Calculated properties

1. perovskite-phase BaSnO3, (001) film at -2% biaxial strain, space group I4/mcm, pseudocubic axes a ≤ b, single domain at 0 K and fixed strain: LDA (remark: not checked against measurements) permittivity between fields of ±1 MV/cm (normal to the film) 20.8, polarization induced by 1 MV/cm (normal to the film) 1.75 μC/cm², energy density stored at 1 MV/cm (normal to the film) 0.87 J/cm³
2. Ruddlesden-Popper Ba4Hf3O10, stress-free, space group I4/mmm, the ideal Ruddlesden-Popper cell's axes a ≤ b, single domain at 0 K and fixed strain: LDA (remark: not checked against measurements; its symmetry isn't settled) permittivity between fields of ±1 MV/cm (along b) 40.9, polarization induced by 1 MV/cm (along b) 3.53 μC/cm², energy density stored at 1 MV/cm (along b) 1.76 J/cm³
3. perovskite SrTiO3 with 1 Ca for Sr in 8 formula units, stress-free, space group P1, pseudocubic axes a ≤ b ≤ c, single domain at 0 K and fixed strain: r²SCAN+rVV10 with PBEsol's Born charges and ε∞ (remark: this method missed its lab check; functionals disagree on whether it's polar; the cell is polar, so this may be a frozen ferroelectric's response; omits the quantum motion that keeps real SrTiO3 non-polar) permittivity between fields of ±1 MV/cm (along c) 223, polarization induced by 1 MV/cm (along c, in the stiffer sense) 17.66 μC/cm², energy density stored at 1 MV/cm (along c, in the stiffer sense) 5.95 J/cm³, polarization induced by 1 MV/cm (along c, in the softer sense) 21.67 μC/cm², energy density stored at 1 MV/cm (along c, in the softer sense) 6.46 J/cm³
4. SrTiO3 in the perovskite structure with 1 Sc and 1 F substituting for Ti and O, respectively, per 4 f.u., lowest arrangement found, stress-free, space group Pm, pseudocubic axes a ≤ b ≤ c, single domain at 0 K and fixed strain: LDA (remark: the same calculation in r2SCAN+rVV10 missed its lab check; functionals disagree on how polar it is; the cell is polar, so this may be a frozen ferroelectric's response; omits the quantum motion that keeps real SrTiO3 non-polar) permittivity between fields of ±1 MV/cm (along a) 92.6, polarization induced by 1 MV/cm (along a, in the stiffer sense) 7.63 μC/cm², energy density stored at 1 MV/cm (along a, in the stiffer sense) 3.54 J/cm³, polarization induced by 1 MV/cm (along a, in the softer sense) 8.59 μC/cm², energy density stored at 1 MV/cm (along a, in the softer sense) 4.03 J/cm³
5. anatase-type TiO2 with Ti-site co-doping by 4 Sc and 4 Sb per 8 formula units, lowest arrangement found, stress-free, space group I-4m2, the ideal anatase cell's axes a ≤ b, single domain at 0 K and fixed strain: LDA (remark: the same calculation in r2SCAN+rVV10 missed its lab check) permittivity between fields of ±1 MV/cm (along b) 10.7, polarization induced by 1 MV/cm (along b) 0.86 μC/cm², energy density stored at 1 MV/cm (along b) 0.43 J/cm³
6. SrTiO3 perovskite (1 W_Ti + 1 Sr vacancy per 8 f.u.), lowest arrangement found, stress-free, space group R3, pseudocubic axes a ≤ b ≤ c, single domain at 0 K and fixed strain: r²SCAN+rVV10 with PBEsol's Born charges and ε∞ (remark: this method missed its lab check; seems to include a switch that may be irreversible; the cell is polar, so this may be a frozen ferroelectric's response; omits the quantum motion that keeps real SrTiO3 non-polar) permittivity between fields of ±1 MV/cm (along c) 224, polarization induced by 1 MV/cm (along c, in the stiffer sense) 8.31 μC/cm², energy density stored at 1 MV/cm (along c, in the stiffer sense) 3.81 J/cm³, polarization induced by 1 MV/cm (along c, in the softer sense) 31.22 μC/cm², energy density stored at 1 MV/cm (along c, in the softer sense) 10.56 J/cm³
7. SrHfO3 in the perovskite structure with 1 Mg and 2 La substituting for Hf and Sr, respectively, per 8 f.u., lowest arrangement found, stress-free, space group P1, pseudocubic axes a ≤ b ≤ c, single domain at 0 K and fixed strain: LDA (remark: not checked against measurements) permittivity between fields of ±1 MV/cm (along a) 27.5, polarization induced by 1 MV/cm (along a, in the stiffer sense) 2.35 μC/cm², energy density stored at 1 MV/cm (along a, in the stiffer sense) 1.17 J/cm³, polarization induced by 1 MV/cm (along a, in the softer sense) 2.35 μC/cm², energy density stored at 1 MV/cm (along a, in the softer sense) 1.18 J/cm³
8. rutile phase of TiO2, (101) film strained 50% of the way to the lattice of MoO2, space group P1, the ideal rutile cell's axes, single domain at 0 K and fixed strain: LDA (remark: the same calculation in r2SCAN+rVV10 missed its lab check; its symmetry isn't settled; undoped rutile TiO2 comes out much too soft) permittivity between fields of ±1 MV/cm (normal to the film) 321, polarization induced by 1 MV/cm (normal to the film, in the stiffer sense) 28.14 μC/cm², energy density stored at 1 MV/cm (normal to the film, in the stiffer sense) 10.91 J/cm³
9. Ba-alloyed rock-salt MgO containing 4 Ba in place of Mg per 16 formula units, one quasi-random cell, stress-free, space group P1, pseudocubic axes a ≤ b ≤ c, single domain at 0 K and fixed strain: r²SCAN+rVV10 with PBEsol's Born charges and ε∞ (remark: not checked against measurements; the rock-salt cell is probably only metastable; the rock-salt cell is partly reconstructed; r2SCAN+rVV10 misses the rise in permittivity seen in real (Be,Mg)O films) permittivity between fields of ±1 MV/cm (along a) 17.3, polarization induced by 1 MV/cm (along a, in the stiffer sense) 1.40 μC/cm², energy density stored at 1 MV/cm (along a, in the stiffer sense) 0.70 J/cm³, polarization induced by 1 MV/cm (along a, in the softer sense) 1.48 μC/cm², energy density stored at 1 MV/cm (along a, in the softer sense) 0.75 J/cm³
10. rutile phase of TiO2, (100) film at -1% biaxial strain, space group Pnnm, the ideal rutile cell's axes, single domain at 0 K and fixed strain: r²SCAN+rVV10 with PBEsol's Born charges and ε∞ (remark: this method missed its lab check; undoped rutile TiO2 comes out much too soft) permittivity between fields of ±1 MV/cm (normal to the film) 198, polarization induced by 1 MV/cm (normal to the film) 17.47 μC/cm², energy density stored at 1 MV/cm (normal to the film) 8.02 J/cm³
11. perovskite SrTiO3 with 2 Y for Ti and 1 O vacancy in 4 formula units, lowest arrangement found, stress-free, space group Pm, pseudocubic axes a ≤ b ≤ c, single domain at 0 K and fixed strain: LDA (remark: the same calculation in r2SCAN+rVV10 missed its lab check; omits the quantum motion that keeps real SrTiO3 non-polar) permittivity between fields of ±1 MV/cm (along a) 23.2, polarization induced by 1 MV/cm (along a, in the stiffer sense) 1.96 μC/cm², energy density stored at 1 MV/cm (along a, in the stiffer sense) 0.98 J/cm³, polarization induced by 1 MV/cm (along a, in the softer sense) 1.97 μC/cm², energy density stored at 1 MV/cm (along a, in the softer sense) 0.98 J/cm³
12. Ca2SnO4 (Ruddlesden-Popper), stress-free, space group Pbca, the ideal Ruddlesden-Popper cell's axes a ≤ b, single domain at 0 K and fixed strain: PBEsol (remark: not checked against measurements) permittivity between fields of ±1 MV/cm (along b) 14.0, polarization induced by 1 MV/cm (along b) 1.15 μC/cm², energy density stored at 1 MV/cm (along b) 0.58 J/cm³